DFT results

LuRhGe [Pnma] | r²SCAN+rVV10 | shear modulus of elasticity 67 GPa | E 175 GPa
NaPt3O6 [Cmmm] | DFT (r2SCAN) | shear modulus of elasticity 72 GPa | E 191 GPa
Zr4CuO2 [Cmcm] | r²SCAN+rVV10 | shear modulus of elasticity 83 GPa | E 216 GPa
HfTi2N [C222_1] | DFT (r2SCAN) | shear modulus of elasticity 91 GPa | E 232 GPa
Ho2Ir3Ga9 [Cmcm] | DFT (r2SCAN) | shear modulus of elasticity 78 GPa | E 197 GPa
K2Ga4O7 [P2_1/c] | r²SCAN+rVV10 | shear modulus of elasticity 37 GPa | E 92 GPa
tungsten hexaazide (W(N3)6) [P-3] | r²SCAN+rVV10 | shear modulus of elasticity 6 GPa | E 16 GPa
Ca2InN [Cmcm] | DFT (r2SCAN) | shear modulus of elasticity 33 GPa | E 81 GPa